compound, space group, case, theory, remark, result, observed
Na2CdI4, No. 121, -, PBEsol, -, atomic volume 45.7 Å3/atom, -
RbKS6, C2/m, -, r²SCAN, without LO-TO splitting, maximum zone-center phonon frequency (no LO-TO splitting) 675 cm⁻¹, -
B2NP, Pmc21, -, GAM, doubtful, CBM effective mass 0.29 m_0, -
CaCuF6, No. 148, -1.6% biaxial strain in the (0001) plane, r²SCAN, -, min. optical phonon freq. at Γ (imag. as negative) -339.6 cm⁻¹, -
NbCu, No. 123, -, r²SCAN, -, D(E) averaged from about 0.2 eV below to about 0.2 eV above EF 0.839 states/eV per atom; Fermi-surface average of vF 5.178 10⁵ m/s; ħω_p (directional average) 7.449 eV; in-plane Drude plasma frequency 8.283 eV; intraband plasma energy for polarisation parallel to the c axis 5.410 eV; mean ρ0 × λ over crystal directions 5.909 10⁻¹⁶ Ω m², -
Y2CuAu, No. 225, -, MS-PBEl, -, enthalpy of formation -0.62 eV per atom, -
AuGeSiP3, No. 8, on the lattice of AgGeSiP3, r²SCAN, -, D(E) averaged from about 0.2 eV below to about 0.2 eV above EF 0.095 states/eV per atom, -
Sc3GeO, No. 221, -, MACE-MPA-0 (machine-learned potential), -, atomic volume 17.1 Å3/atom, -
SnZrF6, No. 148, -, r²SCAN, -, static dielectric constant ε0 15.0, -
HfO2, P42/nmc, "-3.6% biaxial strain in the (001) plane, other dimensions held", HSE06+BSE, -, n_BSE(589 nm) 2.253, unstrained HfO2 (phase not stated): refractive index 1.95 (infrared)
La4Y2SnSiC2, No. 139, -, WC, doubtful: it includes the strain energy of another functional's geometry, formation energy referenced to the Fm-3m phases of Y6SnSiC2 and La6SnSiC2 32.24 meV per atom, -
In4Al2PAs5, No. 156, -, PBEsol, -, atomic volume 25.8 Å3/atom, -
Cs4Rb2PAs, No. 187, -, LDA, -, D(E) averaged from about 0.2 eV below to about 0.2 eV above EF 0.485 states/eV per atom, -
Ca2ZnNi2, No. 12, -, r2SCAN+rVV10, -, atomic volume 18.6 Å3/atom, -
ScTaP2, R-3m, -, r²SCAN, -, min. optical phonon freq. at Γ (imag. as negative) 127.2 cm⁻¹, -
In2Al5P3As4, R3m, -, PBEsol, -, CBM effective mass 0.33 m_0, -